According to PBEsol, ordered Cd<sub>0.5</sub>Hg<sub>0.5</sub>Se (P3m1, #156) (on the lattice of CdHgS2) has an average nearest-neighbour interatomic distance of 2.533 Å and an average of the 4 shortest interatomic distances from the Se site of 2.537 Å.
At the PBEsol level, YAl<sub>3</sub>N<sub>4</sub> (P3m1, #156) (on the lattice of ScAl3N4) shows an average nearest-neighbour interatomic distance of 1.891 Å and an average of the 4 shortest interatomic distances from the Y site of 2.125 Å.
At the PBE level, ferroelectric lithium niobate (R3c, #161) (+2.4% biaxial strain in the (11-20) plane, other dimensions held) shows an average nearest-neighbour interatomic distance of 1.930 Å, a shortest O–neighbor distance in the first coordination shell of 1.873 Å and a longest O–X distance (X = first-shell neighbor) of 2.299 Å.
At the PBE level, a sheet of InS shows an average nearest-neighbour interatomic distance of 2.546 Å, a z<sub>max</sub> − z<sub>min</sub> of the atomic positions of 5.180 Å, a lattice parameter a of 3.908 Å and an average of the 3 shortest interatomic distances from the S site of 2.546 Å.
At the PBE level, MgZn2O3 (Imm2) (+5.4% shear strain between [001] and [100]) shows an average nearest-neighbour interatomic distance of 1.988 Å, a shortest O–neighbor distance in the first coordination shell of 1.971 Å and a longest O–X distance (X = first-shell neighbor) of 2.019 Å.
According to r2SCAN, InGa<sub>5</sub>SbAs<sub>5</sub> (P3m1, #156) (+2% biaxial strain in the (0001) plane, other dimensions held) has an average nearest-neighbour interatomic distance of 2.491 Å, a shortest In–neighbor distance in the first coordination shell of 2.610 Å and a longest In–X distance (X = first-shell neighbor) of 2.842 Å.
According to PBEsol, TiAg (Pm-3m, #221) (on the lattice of MgAg) has an average nearest-neighbour interatomic distance of 2.843 Å and an average of the 8 shortest interatomic distances from the Ti site of 2.843 Å.
According to rev-vdW-DF2, NbWSe<sub>4</sub> (P-6m2, #187) (on the lattice of NbWS4) has an average nearest-neighbour interatomic distance of 2.538 Å and an average of the 3 shortest interatomic distances from the Se site of 2.538 Å.